First-principles data

## Cr5Ir in P4/mmm, nickel atom occupying an iridium lattice site, 1 of 4 replaced
r²SCAN+rVV10 results
remark: doubtful
electronic DOS in a window of about ±0.4 eV centered on the Fermi energy: 0.545 states/eV per atom
spin polarization P close to the Fermi level: 70.55 %
M_tot per cell: 13.14 μ_B
maximum atom-resolved spin moment: 2.681 μ_B

## NbRhAu in I4mm, neutral rhodium on the gold site, 27-atom supercell
AM05 results
electronic DOS in a window of about ±0.4 eV centered on the Fermi energy: 0.606 states/eV per atom

## Ta2AlC MAX phase in P63/mmc, Be substituting for Al, 1 in 8
HISS+SOC results
electronic DOS in a window of about ±0.4 eV centered on the Fermi energy: 0.235 states/eV per atom

## MgFe6P4 in P-6m2, zinc atom occupying an iron lattice site (11-fold site), 16.7% Zn doping
LDA (VWN) results
electronic DOS in a window of about ±0.4 eV centered on the Fermi energy: 0.821 states/eV per atom
spin polarization P close to the Fermi level: -22.49 %
M_tot per cell: 1.816 μ_B
maximum atom-resolved spin moment: 0.779 μ_B

## CaY2Au2CuIn3 in Cm
HSE06 results
electronic DOS in a window of about ±0.4 eV centered on the Fermi energy: 0.392 states/eV per atom

## CaRuPb2O6 in P21/c
N12 results
electronic DOS in a window of about ±0.4 eV centered on the Fermi energy: 0.391 states/eV per atom
spin polarization P close to the Fermi level: 13.04 %
maximum atom-resolved spin moment: 1.066 μ_B

## HfTa2Cr8Al in P3m1
vdW-DF3-opt2 results
electronic DOS in a window of about ±0.4 eV centered on the Fermi energy: 0.817 states/eV per atom

## RuRhAl2 in Fm-3m, neutral aluminum on the rhodium site, 32-atom supercell
PBEsol results
remark: doubtful
electronic DOS in a window of about ±0.4 eV centered on the Fermi energy: 0.248 states/eV per atom

## SrRhPF in P4/nmm
HSE03 results
electronic DOS in a window of about ±0.4 eV centered on the Fermi energy: 0.382 states/eV per atom

## GeSi3C in R-3m, neutral silicon on the carbon site, 40-atom supercell
PBEsol results
electronic DOS in a window of about ±0.4 eV centered on the Fermi energy: 0.087 states/eV per atom

## Ca4Co4BC3 in I4mm
PBEsol results
electronic DOS in a window of about ±0.4 eV centered on the Fermi energy: 0.487 states/eV per atom
enthalpy of mixing ΔH_mix from the P4/nmm end members CaCoC and CaCoB: 3.158 meV atom⁻¹

## Pt3AgCu8 in Pmmm, gold atom occupying a copper lattice site (site 4 of 5), 1 of 32 replaced
PBEsol results
electronic DOS in a window of about ±0.4 eV centered on the Fermi energy: 0.464 states/eV per atom